Simulation summary

Formula	Symmetry	System	Method	Remark	Mean electron mass [electron masses]
orthorhombic NbPb2ScO6	Amm2	biaxial ε_∥ = -0.5%, (001) plane	DFT-PBEsol	doubtful	0.99
LaScO3	P3m1	-	DFT-r2SCAN	-	1.02
rhombohedral CuK5Sb2	R-3m	biaxial ε_∥ = +1.2%, (0001) plane	vdW-DF-cx	-	0.20
monoclinic NiP2	-	-	DFT (LDA)	doubtful: the gap is so narrow that the bands may be inverted	0.08
Sn4S2TeSe	Pm	+1.2% biaxial strain in the (001) plane	rVV10	doubtful: the k-points may have missed a band edge, or a crossing of bands	0.36
orthorhombic SnGeSi2O8	Cmm2	-3% (001) biaxial strain, out-of-plane dimension fixed	LAK	-	0.37
trigonal Al3YLa2O9	P-3m1	ε_[11-20] = +1.6%, uniaxial	DFT (LDA)	-	0.51
orthorhombic Al2YLuO6	Imm2	-	DFT-PBEsol	-	0.78
PbZrO3	Amm2	-1.6% biaxial strain in the (001) plane	DFT-PBEsol	-	0.34
trigonal ZnCdSSe	P3m1	biaxial ε_∥ = +1.5%, (11-20) plane	DFT (LDA)	-	0.09
CsTlCl3	Fm-3m	-3% biaxial strain in the (001) plane	DFT-PBE	-	0.26
monoclinic Zn2Na2O3	P2_1/c	biaxial ε_∥ = -1.2%, (100) plane	DFT-PBEsol	-	0.23
trigonal AlGaIn2N4	P3m1	biaxial ε_∥ = -0.5%, (0001) plane	MS2	-	0.09
rhombohedral ordered SnS1.75Se0.25	R3m	-	DFT-PBE	-	0.43
tetragonal MgSrBr4	P4/mmm	-	DFT-r2SCAN	-	0.35
alpha-PbCsBr3	-	uniaxially strained by +1.6% along [111], zero transverse strain	DFT-PBEsol	doubtful: the result may have an error that comes from the set-up or the analysis	0.20
rhombohedral Pt2Ti2GeSi	R3m	-	PW91	-	0.56
rhombohedral NbTaLi2O6	R3	biaxial ε_∥ = +1.6%, (0001) plane	LAK	doubtful	1.83
monoclinic Al2YScN4	Pm	-	DFT-PBE	-	0.91
Sn2OF2	C2/m	-0.5% biaxial strain in the (001) plane	rev-vdW-DF2	-	0.77
hexagonal WSeTe	P-6m2	biaxial ε_∥ = -1.5%, (0001) plane	r2SCAN+D3(BJ)	-	0.46
YAlGa2N4	I-4	+1.6% uniaxial strain along [001], other dimensions held	DFT-PBEsol	-	0.25
tetragonal ordered Mg0.5Zn0.5Se	P-4m2	+1% (100) biaxial strain, out-of-plane dimension fixed	LAK	-	0.19
rhombohedral Mg4Cd3S4Se3	R3m	+2.4% (11-20) biaxial strain, out-of-plane dimension fixed	DFT-PBEsol	doubtful: the differences between the cells may be largely numerical noise or rounding	0.16